According to r²SCAN, BeHgS2 (I-42d, #122) has a one-dimensional rms displacement of Hg atoms at 298 K of 0.134 Å, a one-dimensional rms displacement of Be atoms at 298 K of 0.098 Å and a one-dimensional rms displacement of S atoms at 298 K of 0.091 Å.

At the r²SCAN+U level, CrGeO6Rh (P42nm, #102) shows a one-dimensional rms displacement of Cr atoms at 298 K of 0.051 Å, a one-dimensional rms displacement of Rh atoms at 298 K of 0.045 Å, a one-dimensional rms displacement of Ge atoms at 298 K of 0.053 Å and a one-dimensional rms displacement of O atoms at 298 K of 0.064 Å.

At the r²SCAN level, NaSmGeO4 (Pnma) shows a one-dimensional rms displacement of Na atoms at 298 K of 0.112 Å, a one-dimensional rms displacement of Sm atoms at 298 K of 0.073 Å, a one-dimensional rms displacement of Ge atoms at 298 K of 0.074 Å and a one-dimensional rms displacement of O atoms at 298 K of 0.094 Å.

According to r²SCAN, BaO8PdS2 (C2/m, #12) has a one-dimensional rms displacement of Ba atoms at 298 K of 0.122 Å, a one-dimensional rms displacement of Pd atoms at 298 K of 0.106 Å, a one-dimensional rms displacement of S atoms at 298 K of 0.117 Å and a one-dimensional rms displacement of O atoms at 298 K of 0.153 Å.

At the r²SCAN level, AsF6K (R-3, #148) shows a one-dimensional rms displacement of K atoms at 298 K of 0.162 Å, a one-dimensional rms displacement of As atoms at 298 K of 0.124 Å and a one-dimensional rms displacement of F atoms at 298 K of 0.168 Å.

According to r²SCAN, LiNaNb2O4 (P-3m1, #164) has a one-dimensional rms displacement of Na atoms at 298 K of 0.081 Å, a one-dimensional rms displacement of Li atoms at 298 K of 0.116 Å, a one-dimensional rms displacement of Nb atoms at 298 K of 0.045 Å and a one-dimensional rms displacement of O atoms at 298 K of 0.063 Å.

At the r²SCAN+rVV10 level, Ag3SSe3Ta (R3m, #160) shows a one-dimensional rms displacement of Ag atoms at 298 K of 0.191 Å, a one-dimensional rms displacement of Ta atoms at 298 K of 0.115 Å, a one-dimensional rms displacement of Se atoms at 298 K of 0.154 Å and a one-dimensional rms displacement of S atoms at 298 K of 0.150 Å.

According to r²SCAN+U, SrZnMnF6 (P312) has a one-dimensional rms displacement of Sr atoms at 298 K of 0.103 Å, a one-dimensional rms displacement of Zn atoms at 298 K of 0.103 Å, a one-dimensional rms displacement of Mn atoms at 298 K of 0.104 Å and a one-dimensional rms displacement of F atoms at 298 K of 0.136 Å.